Ru(0001) (clean surface), surface Ru atom (bonded to 9 Ru, and to 2 C of the adsorbate; 0.1 Å above the adsorbate-free surface's top heavy atom; one of 2 alike) beside intact adsorbed (benzene)(1,3-cyclohexadiene)ruthenium, coverage 0.99 per nm² / r2SCAN+rVV10 (remark: partly dissociated, with a bond stretched by over 18%) / minimum bond distance r_min(Ru–Ru): 2.61 Å / maximum bond distance r_max(Ru–Ru): 2.79 Å / shortest surface–adsorbate Ru–C distance: 2.23 Å / Ru-C bond length to adsorbate (max): 2.27 Å